RbCsCl₆ [#10]
functional: r2SCAN+rVV10
formation enthalpy: -1.31 eV atom⁻¹